First-principles data

a calculation of masses (PBEsol's bands fitted to HSE06's, without spin-orbit coupling) predicts that LiSi6S (space group R-3m) has an assured electron density-of-states effective mass (HSE06) of 2.07 m₀.
a calculation of masses (PBEsol's bands fitted to HSE06's, without spin-orbit coupling) predicts that SrZn₂P₂ (space group No. 164) has an assured electron density-of-states effective mass (HSE06) of 1.23 m₀ and a limited electron density-of-states effective mass (HSE06) of 1.23 m₀.
a calculation of masses (PBEsol's bands fitted to HSE06's, without spin-orbit coupling) gives MoSeS (space group No. 164) an assured electron density-of-states effective mass (HSE06) of 2.27 m₀.
a calculation of masses (PBEsol's bands fitted to HSE06's, without spin-orbit coupling) predicts that YHSe (space group No. 187) has an assured electron density-of-states effective mass (HSE06) of 0.28 m₀.